Q: What does ωB97X-D3(BJ) give for the transition state of the gas-phase abstraction Al(CH3CH(CH3)O)(CH3)2 + CH3 → Al(CH3CH(CH2)O)(CH3)2 + CH4 (doublet path)?
A: The C-H distance (breaking bond) is 1.32 Å, the C-H Mayer bond order (breaking bond) is 0.54, the C-H distance (forming bond) is 1.38 Å and the C-H Mayer bond order (forming bond) is 0.52.

Q: What does ωB97M(2)//PBE0-D3(BJ) give for the gas-phase reaction RuCpEt(CO)2 → RuCpH(CO)2 + C2H4 (remark: not checked against measurements)?
A: The reaction enthalpy at 298 K is 68.0 kJ/mol.

Q: What does HSE06 on r2SCAN+rVV10 geometries give for polar orthorhombic (Pca21) HfO2 with Y on 6.25% of the cation sites and Nb on 6.25% of the cation sites (stress-free, one quasi-random Hf28Y2Nb2O64 cell, uniform polarization reversal with oxygen crossing the cation planes, through Pbcm) (remark: not checked against measurements)?
A: The switching barrier is 185.7 meV per formula unit.

Q: What does r2SCAN ΔSCF give for an In atom (with a share of the trapped electrons; neighbours O at 2.06, 2.15 and 2.16 Å; nearest metal In at 2.87 Å; 3.64 Å from the defect) at an O vacancy holding one H (charge -1; as H on metal; the missing O was bonded to 2 In and 1 Zn; nearest metals In at 2.0 Å, In at 2.1 Å, Zn at 2.4 Å, Ga at 2.8 Å and Ga at 2.9 Å) in a-InGaZnO4 (remark: not checked against measurements; a learned potential made the glass; metals trap two of the electrons, and in HSE06 such forms are almost never as stable as charge +1; without the cell's charged background, about 0.2 eV higher per unit of positive charge)?
A: The core-level In 3d binding-energy shift (relative to its element's mean in the defect-free film) is -0.52 eV.

Q: What does r2SCAN+rVV10 with HSE06 band edges give for interstitial Pd in 2H-WS2 (P63/mmc) (remark: a lower state may be missing; a further charge may be stable)?
A: The only stable charge is 0.00 e.

Q: What does optB88-vdW//rev-vdW-DF2 give for the SiICH2CHCH2* → CH2CHCH2* + SiI* step on the Si-terminated IrSi(011) surface, indexed with b < a < c (remark: not checked against measurements; an adsorbate has partly split)?
A: The reaction energy (each species adsorbed separately) is 0.18 eV.

Task: estimate the r2SCAN+rVV10 result for bis(ethylbenzene)molybdenum adsorbed on a full inhibitor layer of butanal (bound by butanal → C4H7O* + ½ H2; 5.6 per nm²) on pristine (100) surface of TiN (A = 1.78 nm² per cell) (remark: its electronic state is in doubt).
Answer: shortest distance from the molecule's H to an inhibitor's H 2.11 Å, height of the precursor's Mo above the undisturbed layer's top heavy atom 1.5 Å and net Bader charge of the adsorbed molecule 0.21 e

Q: What does transition-state theory on optB88-vdW//r2SCAN+rVV10 give for H2 adsorbed on methylated amorphous SiO2 (a model of SiOCH), with 2.8 Si-CH3 and 1.4 OH per nm², carrying the product of O-H* + MoOCl4 → O-MoOCl3* + HCl (1.45 nm² cell) (remark: not checked against measurements; one patch of a glass that a learned potential made; the reference surface relaxed to a lower form; the slab may have a lower form)?
A: The Arrhenius activation energy of molecular desorption (250 °C) is 0.02 eV, the log10 of the rate constant of molecular desorption in s⁻¹ (150 °C) is 12.1, the log10 of the rate constant of molecular desorption in s⁻¹ (250 °C) is 12.2, the log10 of the rate constant of molecular desorption in s⁻¹ (350 °C) is 12.2 and the log10 of the rate constant of molecular desorption in s⁻¹ (450 °C) is 12.2.